DFT results

## CoBe (Pm-3m)
DFT (PBE) results
remark: doubtful
total magnetic moment per atom: 0.17 μB/atom

## GdCuSn (P63mc), +1% uniaxial strain along [1-100]
DFT (PBE) results
volume per atom: 22.4 Å³/atom